DFT results

the study of adsorption in HSE06 (starting from r2SCAN's structures) run on hexagonal FeInO3 (space group P63/mmc), (10-10) surface finished: energy of adsorption of H₂O from the Heyd–Scuseria–Ernzerhof (HSE06) functional = -0.68 eV, energy of adsorption of NH₃ from the Heyd–Scuseria–Ernzerhof (HSE06) functional = -1.12 eV, H₂O adsorption energy minus NH₃ adsorption energy with the HSE06 hybrid functional = 0.44 eV
r2SCAN+rVV10 run on AlTe (space group P63/mmc), no spin finished: heat of formation = -0.44 eV/atom
PBEsol run on SrSn₃ (space group R3̄m) finished: heat of formation = -0.45 eV/atom
r2SCAN run on CaNi₂Ge (space group P6₃/mmc) finished: V/N = 17.4 Å3/atom
the study of a defect (r2SCAN+rVV10, along one configuration coordinate) run on ordered CdSe₀.₇₅S₀.₂₅ (space group Pmn2₁), Cd-site Ag (AgCd) finished: full width at half maximum of the defect emission at 300 K = 0.24 eV, defect electron-phonon coupling strength (Huang-Rhys S) = 9.0
r2SCAN run on ZnMn₂WO₆ (space group R3) finished: V/N = 11.1 Å3/atom
an estimate of Ce³⁺'s light (r2SCAN+U ΔSCF and a learned potential's force constants, scaled to measurement) run on Ba₂La₃Si₃O₁₂F (space group P6₃/m) finished: estimated E_em (Ce³⁺, 5d→4f) = 3.57 eV
r2SCAN run on Sr₉Ca₁₇PbO₂₇ (space group R3m), (112̄0) facet (remark: perhaps lowered by a distortion) finished: surface energy = 0.94 J/m^2
a search for surface states (r2SCAN) run on Ga7AlSb8 (space group F-43m) (remark: a narrow gap among heavy atoms, without spin-orbit coupling) finished: computed extent of unoccupied surface states into the band gap = 0.00 eV, computed in-gap extent of occupied surface states above the bulk VBM = 0.00 eV, computed total extent of surface states into the band gap = 0.00 eV
HSE06 run on yavapaiite-type BaHf(PO₄)₂ finished: computed bandgap energy = 6.91 eV
r2SCAN run on monoclinic Cd₃TeO₆ finished: compression modulus = 145 GPa
r2SCAN run on Rb₄OsO₄ (space group C2/m) finished: V/N = 21.5 Å3/atom
r2SCAN+rVV10 run on Cu₅Sn₂Te₇ (space group C2) finished: elastic shear modulus = 21 GPa, Young's modulus E = 56 GPa
r2SCAN run on La₃InTe₆ (space group Pnnm), (110) facet finished: surface energy = 0.47 J/m^2
RPBE run on Rh₂CoSn (space group I4/mmm), (112) facet (remark: relaxed again to a c axis 13% longer than its try's) finished: C adsorption energy (RPBE) = 1.913 eV, RPBE-calculated adsorption energy E_ads for CH₃ = 0.98 eV, RPBE adsorption energy of C relative to that of CH₃ = 0.94 eV
r2SCAN+rVV10 run on CuZn2GaTe4 (space group I-42m) finished: theoretical density = 5.85 g/cm^3, decomposition energy (negative if stable) = 5 meV atom⁻¹, cohesive energy = 2.99 eV/atom
r2SCAN+rVV10 run on NdCu₂Sn₂ (space group C2/m), (401̄) facet finished: workfunction = 4.11 eV
r2SCAN+rVV10 run on Ta₃O₆N (space group Cm) finished: theoretical density = 7.93 g/cm^3, decomposition energy (negative if stable) = 34 meV atom⁻¹, cohesive energy = 7.52 eV/atom
r2SCAN run on Mo₃N₂ (space group R3̄m), dilute solid solution of manganese finished: heat of solution of manganese on the molybdenum sublattice = 0.09 eV, enthalpy of solution of Mn substituting for Mo at the solubility limit = 0.50 eV, ΔV per Mn-for-Mo substitution = -0.1 Å³
HSE06 run on Dy₃S₂Cl₅ (space group Pnma) (remark: 4f levels left out) finished: computed bandgap energy = 4.33 eV
r2SCAN+rVV10 run on Sc6Sb5Te (space group C2/m) finished: elongation of the crystal's equilibrium form = 1, equilibrium crystal shape (ECS) flatness = 1, surface energy weighted by Wulff facet area fractions = 0.697 J/m^2, ΔE_f (5 nm particle) = -1.026 eV/atom, Wulff shape sphericity Ψ = 0.81
derived from a search for surface states (r2SCAN) run on LaLuO₃ (space group Pnma) (remark: may differ on a face or cut of like energy) finished: semi-local surface gap normalised to the bulk value, E_g,surf/E_g,bulk = 77 %
RPBE run on Pd₃Sn₂Sb (space group Cmcm), (310) facet finished: surface energy = 0.60 J/m^2
the study of doping limits (r2SCAN+rVV10, against HSE06's band edges) run on Bi₄GeTe₇ (space group P3̄m1) finished: E_C − E_F at the n-type doping limit = 0.524 eV, Fermi-level limit for hole doping, measured upward from the top of the valence band = 0.37 eV